{"formula": "Tl2TeO3", "sg": "C2/m, No. 12", "xc": "DFT-PBEsol", "mean electron mass [electron masses]": 0.53}
{"formula": "PbZnTe2", "sg": "P-4m2", "xc": "revPBE+D3", "volume [Å³ per atom]": 37.8}